cubic Ti4Mn2N in Fd-3m, neutral Mn vacancy defect, manganese-rich environment; r2SCAN; defect formation enthalpy ΔHf 1.2 eV
orthorhombic KLi2As in Pmmn, neutral As vacancy defect, arsenic-rich environment; r2SCAN; defect formation enthalpy ΔHf 4.1 eV
2H-SnS2 in P-3m1, neutral Sn vacancy, Sn-rich; r2SCAN+rVV10; defect formation enthalpy ΔHf 4.0 eV
tetragonal Tb2Au2In in P4/mbm, neutral Tb vacancy defect, terbium-rich environment; r2SCAN; defect formation enthalpy ΔHf 3.1 eV
hexagonal Ni2SbTe2 in P6_3/mmc, neutral Sb vacancy defect, antimony-rich environment; r2SCAN+rVV10; defect formation enthalpy ΔHf 2.5 eV
InP, neutral P vacancy defect, phosphorus-rich environment; r2SCAN+rVV10; defect formation enthalpy ΔHf 3.1 eV
Nb2Te3 in C2/m, neutral Te vacancy, site 4i at 0.38 0 0.85, Te-rich; r2SCAN+rVV10; defect formation enthalpy ΔHf 2.3 eV
BiNbO4 in Pnna, neutral O vacancy, site 8e at 0.08 0.1 0.91, O-rich; r2SCAN; defect formation enthalpy ΔHf 4.3 eV
cubic La4MgRu in F-43m, neutral Ru vacancy defect, ruthenium-rich environment; r2SCAN; defect formation enthalpy ΔHf 1.5 eV
Y2BiO2 in I4/mmm, neutral O vacancy, O-rich; r2SCAN; defect formation enthalpy ΔHf 6.4 eV
MnCoGe in Pnma, neutral Ge vacancy, Ge-rich; r2SCAN; defect formation enthalpy ΔHf 2.2 eV
monoclinic TlCuPO4 in C2/c, neutral Cu vacancy defect, copper-rich environment; r2SCAN; defect formation enthalpy ΔHf 3.4 eV
tetragonal Ba2HfS4 in I4/mmm, neutral S vacancy defect, in the sulfur-rich limit, 4e position at fractional coordinates 0, 0, 0.16; r2SCAN+rVV10; defect formation enthalpy ΔHf 2.5 eV
K3Lu(PO4)2 in P-3, neutral K vacancy, site 1a at 0 0 0, K-rich; r2SCAN; defect formation enthalpy ΔHf 4.9 eV
BaTiO3 in Amm2, neutral Ti vacancy, Ti-rich; r2SCAN; defect formation enthalpy ΔHf 13.5 eV
B-Nb2O5 in C2/c, neutral Nb vacancy defect, niobium-rich environment; r2SCAN; defect formation enthalpy ΔHf 13.8 eV